DFT results

[r2SCAN] Pb5Ge3O8 in I4mm: calculated minimum direct band gap = 1.384 eV
[vdW-DF2] Sc4Ir3 in R-3m: electronic DOS in a window of about ±0.2 eV centered on the Fermi energy = 0.556 states/eV per atom